KInAl2Cl8 (R-3)
functional: r2SCAN + spin-orbit coupling
spin splitting of the valence band: 0.00 meV
linear-in-k valence-band spin-splitting parameter: 0.00 eV Å
conduction-band spin splitting: 0.00 meV
conduction-band spin-splitting coefficient α: 0.00 eV Å

K₃Bi₃ZrS₈ (R3̄m, rhombohedral)
functional: r2SCAN + spin-orbit coupling
spin splitting of the valence band: 0.00 meV
linear-in-k valence-band spin-splitting parameter: 0.00 eV Å
conduction-band spin splitting: 0.00 meV
conduction-band spin-splitting coefficient α: 0.00 eV Å

PbInGaF₆ (P312, trigonal)
functional: r2SCAN + spin-orbit coupling
spin splitting of the valence band: 1 meV
conduction-band spin splitting: 75 meV
conduction-band spin-splitting coefficient α: 0.45 eV Å

Tl2CdZnF6 (P4/mmm)
functional: r2SCAN + spin-orbit coupling
spin splitting of the valence band: 0.00 meV
linear-in-k valence-band spin-splitting parameter: 0.00 eV Å
conduction-band spin splitting: 0.00 meV
conduction-band spin-splitting coefficient α: 0.00 eV Å

NaSn₂SbBr₈ (P2/m, monoclinic)
functional: r2SCAN + spin-orbit coupling
spin splitting of the valence band: 0.00 meV
linear-in-k valence-band spin-splitting parameter: 0.00 eV Å
conduction-band spin splitting: 0.00 meV
conduction-band spin-splitting coefficient α: 0.00 eV Å

Sr₄AsCl₅ (C2/m, monoclinic)
functional: r2SCAN + spin-orbit coupling
spin splitting of the valence band: 0.00 meV
linear-in-k valence-band spin-splitting parameter: 0.00 eV Å
conduction-band spin splitting: 0.00 meV
conduction-band spin-splitting coefficient α: 0.00 eV Å

K₂PoTeO₆ (Fm3̄m, cubic)
functional: r2SCAN + spin-orbit coupling
spin splitting of the valence band: 0.00 meV
linear-in-k valence-band spin-splitting parameter: 0.00 eV Å
conduction-band spin splitting: 0.00 meV
conduction-band spin-splitting coefficient α: 0.00 eV Å

KCrO3(IO3) (P21/c)
functional: r2SCAN + spin-orbit coupling
spin splitting of the valence band: 0.00 meV
linear-in-k valence-band spin-splitting parameter: 0.00 eV Å
conduction-band spin splitting: 0.00 meV
conduction-band spin-splitting coefficient α: 0.00 eV Å

BiAlO₃ (P2₁/c, monoclinic)
functional: r2SCAN + spin-orbit coupling
spin splitting of the valence band: 0.00 meV
linear-in-k valence-band spin-splitting parameter: 0.00 eV Å
conduction-band spin splitting: 0.00 meV
conduction-band spin-splitting coefficient α: 0.00 eV Å

BaLaCdNbO6 (P1)
functional: r2SCAN + spin-orbit coupling
spin splitting of the valence band: 3 meV
linear-in-k valence-band spin-splitting parameter: 0.09 eV Å
conduction-band spin splitting: 44 meV

C₁₃H₁₂O₂ (P1̄, triclinic)
functional: r2SCAN + spin-orbit coupling
spin splitting of the valence band: 0.00 meV
linear-in-k valence-band spin-splitting parameter: 0.00 eV Å
conduction-band spin splitting: 0.00 meV
conduction-band spin-splitting coefficient α: 0.00 eV Å

NaTlBa₂Br₆ (R3, rhombohedral)
functional: r2SCAN + spin-orbit coupling
spin splitting of the valence band: 20 meV
linear-in-k valence-band spin-splitting parameter: 0.09 eV Å
conduction-band spin splitting: 11 meV
conduction-band spin-splitting coefficient α: 0.15 eV Å

Sr₂InRhO₅ (Cmc2₁, orthorhombic)
functional: r2SCAN + spin-orbit coupling
spin splitting of the valence band: 0.00 meV
linear-in-k valence-band spin-splitting parameter: 0.05 eV Å
conduction-band spin splitting: 0.00 meV

FrAu (Pm3̄m, cubic)
functional: r2SCAN + spin-orbit coupling
spin splitting of the valence band: 0.00 meV
linear-in-k valence-band spin-splitting parameter: 0.00 eV Å
conduction-band spin splitting: 0.00 meV
conduction-band spin-splitting coefficient α: 0.00 eV Å

ZrTeSe₄ (P2/m, monoclinic)
functional: r2SCAN + spin-orbit coupling
spin splitting of the valence band: 0.00 meV
linear-in-k valence-band spin-splitting parameter: 0.00 eV Å
conduction-band spin splitting: 0.00 meV
conduction-band spin-splitting coefficient α: 0.00 eV Å

C₁₆H₁₈Cl₂N₂Pd (P1̄, triclinic)
functional: r2SCAN + spin-orbit coupling
spin splitting of the valence band: 0.00 meV
linear-in-k valence-band spin-splitting parameter: 0.00 eV Å
conduction-band spin splitting: 0.00 meV
conduction-band spin-splitting coefficient α: 0.00 eV Å

Hf₃Au₄Sn₄ (I4̄2m, tetragonal)
functional: r2SCAN + spin-orbit coupling
spin splitting of the valence band: 8 meV
linear-in-k valence-band spin-splitting parameter: 0.36 eV Å
conduction-band spin splitting: 11 meV
conduction-band spin-splitting coefficient α: 0.19 eV Å

AgCdVO₄ (Pnma, orthorhombic)
functional: r2SCAN + spin-orbit coupling
spin splitting of the valence band: 0.00 meV
linear-in-k valence-band spin-splitting parameter: 0.00 eV Å
conduction-band spin splitting: 0.00 meV
conduction-band spin-splitting coefficient α: 0.00 eV Å

Sr₂SI₂ (R3̄m, rhombohedral)
functional: r2SCAN + spin-orbit coupling
spin splitting of the valence band: 0.00 meV
linear-in-k valence-band spin-splitting parameter: 0.00 eV Å
conduction-band spin splitting: 0.00 meV
conduction-band spin-splitting coefficient α: 0.00 eV Å

Fr₂TlAlCl₆ (Fm3̄m, cubic)
functional: r2SCAN + spin-orbit coupling
spin splitting of the valence band: 0.00 meV
linear-in-k valence-band spin-splitting parameter: 0.00 eV Å
conduction-band spin splitting: 0.00 meV
conduction-band spin-splitting coefficient α: 0.00 eV Å

K5HBr4 (I4/mmm)
functional: r2SCAN + spin-orbit coupling
spin splitting of the valence band: 0.00 meV
linear-in-k valence-band spin-splitting parameter: 0.00 eV Å
conduction-band spin splitting: 0.00 meV
conduction-band spin-splitting coefficient α: 0.00 eV Å

BaCu₂Te₂Se₆ (P1̄, triclinic)
functional: r2SCAN + spin-orbit coupling
spin splitting of the valence band: 0.00 meV
linear-in-k valence-band spin-splitting parameter: 0.00 eV Å
conduction-band spin splitting: 0.00 meV
conduction-band spin-splitting coefficient α: 0.00 eV Å

LuOBr (R-3m)
functional: r2SCAN + spin-orbit coupling
spin splitting of the valence band: 0.00 meV
linear-in-k valence-band spin-splitting parameter: 0.00 eV Å
conduction-band spin splitting: 0.00 meV
conduction-band spin-splitting coefficient α: 0.00 eV Å

C₁₁H₁₇CdCl₂N₃ (P1̄, triclinic)
functional: r2SCAN + spin-orbit coupling
spin splitting of the valence band: 0.00 meV
linear-in-k valence-band spin-splitting parameter: 0.00 eV Å
conduction-band spin splitting: 0.00 meV
conduction-band spin-splitting coefficient α: 0.00 eV Å

C₆H₂Br₂N₂O (P2₁2₁2₁, orthorhombic)
functional: r2SCAN + spin-orbit coupling
spin splitting of the valence band: 14 meV
conduction-band spin splitting: 0.00 meV

Pb₃O(OH)₂I₂ (C2/m, monoclinic)
functional: r2SCAN + spin-orbit coupling
spin splitting of the valence band: 0.00 meV
linear-in-k valence-band spin-splitting parameter: 0.00 eV Å
conduction-band spin splitting: 0.00 meV
conduction-band spin-splitting coefficient α: 0.00 eV Å

As2O3 (C2)
functional: r2SCAN + spin-orbit coupling
spin splitting of the valence band: 0.00 meV
linear-in-k valence-band spin-splitting parameter: 0.05 eV Å
conduction-band spin splitting: 16 meV
conduction-band spin-splitting coefficient α: 0.14 eV Å

InCl2F (Immm)
functional: r2SCAN + spin-orbit coupling
spin splitting of the valence band: 0.00 meV
linear-in-k valence-band spin-splitting parameter: 0.00 eV Å
conduction-band spin splitting: 0.00 meV
conduction-band spin-splitting coefficient α: 0.00 eV Å

InF₄ (C2/m, monoclinic)
functional: r2SCAN + spin-orbit coupling
spin splitting of the valence band: 0.00 meV
linear-in-k valence-band spin-splitting parameter: 0.00 eV Å
conduction-band spin splitting: 0.00 meV
conduction-band spin-splitting coefficient α: 0.00 eV Å

CsCa₂Cl₅ (Immm, orthorhombic)
functional: r2SCAN + spin-orbit coupling
spin splitting of the valence band: 0.00 meV
linear-in-k valence-band spin-splitting parameter: 0.00 eV Å
conduction-band spin splitting: 0.00 meV
conduction-band spin-splitting coefficient α: 0.00 eV Å

NaCO2Cl (C2/m)
functional: r2SCAN + spin-orbit coupling
spin splitting of the valence band: 0.00 meV
linear-in-k valence-band spin-splitting parameter: 0.00 eV Å
conduction-band spin splitting: 0.00 meV
conduction-band spin-splitting coefficient α: 0.00 eV Å

KPSe2S (Immm)
functional: r2SCAN + spin-orbit coupling
spin splitting of the valence band: 0.00 meV
linear-in-k valence-band spin-splitting parameter: 0.00 eV Å
conduction-band spin splitting: 0.00 meV
conduction-band spin-splitting coefficient α: 0.00 eV Å